DFT results

According to DFT-PBEsol, NaMgTlPb (F-43m) has a PBEsol orientation-averaged coefficient of linear thermal expansion α at 300 K in the full quasiharmonic approximation of 35.5 ppm/°C, a PBEsol percentage of the other modes' thermal expansion cancelled at 300 K by phonons that stiffen on expansion of 0.0 % and a PBEsol adiabatic pressure derivative of temperature (∂T/∂p)_S at 300 K of 16.2 K/GPa.

According to PBEsol, fully quasi-harmonic, LaOsSi3 (I4mm) has a PBEsol orientation-averaged coefficient of linear thermal expansion α at 300 K in the full quasiharmonic approximation of 8.5 ppm/°C.

At the PBEsol, fully quasi-harmonic level, Ge2 Pt1 Th2 (#186) shows a PBEsol orientation-averaged coefficient of linear thermal expansion α at 300 K in the full quasiharmonic approximation of 10.1 ppm/°C.

According to PBEsol, fully quasi-harmonic, Ca3 Mg1 (#221) has a PBEsol orientation-averaged coefficient of linear thermal expansion α at 300 K in the full quasiharmonic approximation of 25.6 ppm/°C.

According to PBEsol, fully quasi-harmonic, P1 Se1 Y2 (#141) has a PBEsol orientation-averaged coefficient of linear thermal expansion α at 300 K in the full quasiharmonic approximation of 10.1 ppm/°C.

At the DFT-PBEsol level, TbTl7 (Fm-3m) shows a PBEsol orientation-averaged coefficient of linear thermal expansion α at 300 K in the full quasiharmonic approximation of 30.7 ppm/°C, a PBEsol percentage of the other modes' thermal expansion cancelled at 300 K by phonons that stiffen on expansion of 0.0 % and a PBEsol adiabatic pressure derivative of temperature (∂T/∂p)_S at 300 K of 14.2 K/GPa.

According to DFT-PBEsol, Ga7 Li5 Pd4 Zn2 (#164) has a PBEsol orientation-averaged coefficient of linear thermal expansion α at 300 K in the full quasiharmonic approximation of 23.0 ppm/°C, a PBEsol percentage of the other modes' thermal expansion cancelled at 300 K by phonons that stiffen on expansion of 0.0 % and a PBEsol product Bα_L² of the 0 K bulk modulus and the squared mean linear expansivity at 300 K of 35.7 J/(m³ K²).

At the DFT-PBEsol level, Hg3 In1 Ni1 (#166) shows a PBEsol orientation-averaged coefficient of linear thermal expansion α at 300 K in the full quasiharmonic approximation of 17.1 ppm/°C and a PBEsol percentage of the other modes' thermal expansion cancelled at 300 K by phonons that stiffen on expansion of 8 %.

According to DFT-PBEsol, Ni1 P3 Si2 (#44) has a PBEsol orientation-averaged coefficient of linear thermal expansion α at 300 K in the full quasiharmonic approximation of 3.4 ppm/°C and a degree of cancellation of the positive part of the thermal expansion by negative-γ phonon modes at 300 K with the PBEsol functional of 36 %.

At the PBEsol, fully quasi-harmonic level, Bi1 Na1 Zn1 (#129) shows a PBEsol orientation-averaged coefficient of linear thermal expansion α at 300 K in the full quasiharmonic approximation of 35.0 ppm/°C.

According to DFT-PBEsol, Ce3TiBi5 (P63/mcm) has a PBEsol orientation-averaged coefficient of linear thermal expansion α at 300 K in the full quasiharmonic approximation of 15.8 ppm/°C, a PBEsol percentage of the other modes' thermal expansion cancelled at 300 K by phonons that stiffen on expansion of 0.0 % and a mean linear CTE mismatch vs 21 × 10⁻⁶/K at 300 K (PBEsol) of 6.5 ppm/°C.

According to DFT-PBEsol, Ir5Zn2GeB2 (P4/mbm) has a PBEsol orientation-averaged coefficient of linear thermal expansion α at 300 K in the full quasiharmonic approximation of 9.8 ppm/°C and a PBEsol percentage of the other modes' thermal expansion cancelled at 300 K by phonons that stiffen on expansion of 0.0 %.

According to DFT-PBEsol, Hf1 La3 Sb5 (#193) has a PBEsol orientation-averaged coefficient of linear thermal expansion α at 300 K in the full quasiharmonic approximation of 13.3 ppm/°C, a PBEsol percentage of the other modes' thermal expansion cancelled at 300 K by phonons that stiffen on expansion of 0.0 % and a PBEsol-calculated average linear TEC mismatch with a 8 × 10⁻⁶ K⁻¹ target in the range 300–1000 K of 4.6 ppm/°C.

According to DFT-PBEsol, cubic Laves phase LuCo2 has a PBEsol orientation-averaged coefficient of linear thermal expansion α at 300 K in the full quasiharmonic approximation of 11.9 ppm/°C and a PBEsol percentage of the other modes' thermal expansion cancelled at 300 K by phonons that stiffen on expansion of 0.0 %.

According to DFT-PBEsol, Dy1 In1 Pd2 (#225) has a PBEsol orientation-averaged coefficient of linear thermal expansion α at 300 K in the full quasiharmonic approximation of 17.6 ppm/°C and a degree of cancellation of the positive part of the thermal expansion by negative-γ phonon modes at 300 K with the PBEsol functional of 0.0 %.

At the PBEsol, fully quasi-harmonic level, C3 Mo2 Sn1 Ti2 (#156) shows a PBEsol orientation-averaged coefficient of linear thermal expansion α at 300 K in the full quasiharmonic approximation of 7.8 ppm/°C.

According to DFT-PBEsol, Al8 C3 N4 (#166) has a PBEsol orientation-averaged coefficient of linear thermal expansion α at 300 K in the full quasiharmonic approximation of 4.4 ppm/°C and a PBEsol percentage of the other modes' thermal expansion cancelled at 300 K by phonons that stiffen on expansion of 4 %.

According to PBEsol, fully quasi-harmonic, As1 Ta1 (#109) has a PBEsol orientation-averaged coefficient of linear thermal expansion α at 300 K in the full quasiharmonic approximation of 6.2 ppm/°C.

When Si1 Zr1 (phase not stated) is measured, the linear thermal expansion coefficient is 8.3 10⁻⁶/K. According to PBEsol, fully quasi-harmonic, Si1 Zr1 (#225) has a PBEsol orientation-averaged coefficient of linear thermal expansion α at 300 K in the full quasiharmonic approximation of 7.0 ppm/°C.

At the PBEsol, fully quasi-harmonic level, PrRe2B2 (Fddd) shows a PBEsol orientation-averaged coefficient of linear thermal expansion α at 300 K in the full quasiharmonic approximation of 5.2 ppm/°C.

At the PBEsol, fully quasi-harmonic level, Na1 Pd2 Si2 (#139) shows a PBEsol orientation-averaged coefficient of linear thermal expansion α at 300 K in the full quasiharmonic approximation of 15.2 ppm/°C.

At the DFT-PBEsol level, Pr3Mg2Au3Pb (Amm2) shows a PBEsol orientation-averaged coefficient of linear thermal expansion α at 300 K in the full quasiharmonic approximation of 15.8 ppm/°C, a PBEsol percentage of the other modes' thermal expansion cancelled at 300 K by phonons that stiffen on expansion of 0.0 % and a mean linear CTE mismatch vs 21 × 10⁻⁶/K at 300 K (PBEsol) of 6.5 ppm/°C.

At the DFT-PBEsol level, Li1 O6 W2 (#71) shows a PBEsol orientation-averaged coefficient of linear thermal expansion α at 300 K in the full quasiharmonic approximation of 14.6 ppm/°C, a PBEsol percentage of the other modes' thermal expansion cancelled at 300 K by phonons that stiffen on expansion of 0.0 % and a thermal pressure coefficient (∂P/∂T)_V over 300–1000 K (PBEsol) of 4.93 MPa/K.

At the DFT-PBEsol level, Cu2 Ho1 In1 (#225) shows a PBEsol orientation-averaged coefficient of linear thermal expansion α at 300 K in the full quasiharmonic approximation of 17.6 ppm/°C, a PBEsol percentage of the other modes' thermal expansion cancelled at 300 K by phonons that stiffen on expansion of 0.0 % and a mean linear CTE mismatch vs 21 × 10⁻⁶/K at 300 K (PBEsol) of 5.0 ppm/°C.

According to DFT-PBEsol, MgIr2 (P63/mmc) has a PBEsol orientation-averaged coefficient of linear thermal expansion α at 300 K in the full quasiharmonic approximation of 7.4 ppm/°C and a PBEsol percentage of the other modes' thermal expansion cancelled at 300 K by phonons that stiffen on expansion of 5 %.

According to DFT-PBEsol, As4 Ga3 Zn1 (#215) has a PBEsol orientation-averaged coefficient of linear thermal expansion α at 300 K in the full quasiharmonic approximation of 7.1 ppm/°C and a PBEsol percentage of the other modes' thermal expansion cancelled at 300 K by phonons that stiffen on expansion of 22 %.

According to DFT-PBEsol, LiPdH (P4/mmm) has a PBEsol orientation-averaged coefficient of linear thermal expansion α at 300 K in the full quasiharmonic approximation of 23.9 ppm/°C and a PBEsol percentage of the other modes' thermal expansion cancelled at 300 K by phonons that stiffen on expansion of 0.0 %.

At the PBEsol, fully quasi-harmonic level, MgTi3N4 (R-3m) shows a PBEsol orientation-averaged coefficient of linear thermal expansion α at 300 K in the full quasiharmonic approximation of 9.0 ppm/°C.

According to DFT-PBEsol, Tm4RhHg3 (P4/mmm) has a PBEsol orientation-averaged coefficient of linear thermal expansion α at 300 K in the full quasiharmonic approximation of 17.8 ppm/°C and a degree of cancellation of the positive part of the thermal expansion by negative-γ phonon modes at 300 K with the PBEsol functional of 0.0 %.

According to DFT-PBEsol, B8 Co2 Lu1 Mg1 (#38) has a PBEsol orientation-averaged coefficient of linear thermal expansion α at 300 K in the full quasiharmonic approximation of 7.2 ppm/°C and a PBEsol percentage of the other modes' thermal expansion cancelled at 300 K by phonons that stiffen on expansion of 0.0 %.

According to DFT-PBEsol, N4 Na1 Ti1 Zr2 (#65) has a PBEsol orientation-averaged coefficient of linear thermal expansion α at 300 K in the full quasiharmonic approximation of 9.9 ppm/°C and a PBEsol percentage of the other modes' thermal expansion cancelled at 300 K by phonons that stiffen on expansion of 0.0 %.

At the PBEsol, fully quasi-harmonic level, S4 Y5 (#166) shows a PBEsol orientation-averaged coefficient of linear thermal expansion α at 300 K in the full quasiharmonic approximation of 12.1 ppm/°C.